Calculated properties

(101̄1) Ta₇V₆ surface (R3̄m), 4.3-Å-thick slab by HSE12 => density of states within about 0.2 eV of the Fermi level 0.793 states/eV per atom
IrPd₃Sc₄ (P4/mmm), neutral antisite Ir on the Sc sublattice (IrSc) (next to 4 Ir, 4 Pd and 6 Sc), 32-atom cell, μi = μi(pure element) by r2SCAN+SOC (remark: doubtful: it includes the strain energy of another functional's geometry) => formation energy 2.43 eV
Cu₂MnO₅ (C2/m), neutral Cu monovacancy (VCu) (4-fold site), 32-atom cell, μi = μi(pure element) by r²SCAN (remark: doubtful) => formation energy 2.10 eV
(010) Ba₃Ga₂Ge₂ surface (Immm), 5.0-Å-thick slab by r²SCAN => mean distance to the nearest neighbour 2.844 Å, distance between the film's outermost nuclei 4.970 Å, shortest distance between two atoms 2.540 Å
(112̄0) Co₂Ge₂NiPd surface (P3m1), 8.0-Å-thick slab by HISS => density of states within about 0.2 eV of the Fermi level 0.222 states/eV per atom, spin polarisation near the Fermi level 11.35 %, largest spin moment on one atom 1.942 μB
(010) BrHK₂S surface (P2₁/m), 14.4-Å-thick slab by PBEsol+D3(BJ) (remark: doubtful: it includes the strain energy of another functional's geometry) => surface energy 0.34 J/m²
TiV2C2 (Immm), (010) surface, 6.0 Å film by MS-PBEl => work function 3.84 eV
(110) NiSbTm surface (F4̄3m), 6.6-Å-thick slab by PBEsol => surface energy 1.24 J/m²
Ga4Al2P3As3 (P-4m2), In substituting for Ga (site 1 of 2), 1 in 16 by HSE06 => calculated widest gap near the Fermi level 1.876 eV, calculated gap between filled and empty levels 1.876 eV
CGe₃Y₅ (P6₃/mcm), Si on the Ge site (SiGe), site fraction 1/12 by r²SCAN => substitution energy 0.43 eV
(001) B₂GdRu₂ surface (Fddd), 4.9-Å-thick slab by PBEsol => surface energy 2.34 J/m²
Se₆VW₂ (Cm) by vdW-DF2 (remark: doubtful: it includes the strain energy of another functional's geometry) => formation energy -0.38 eV per atom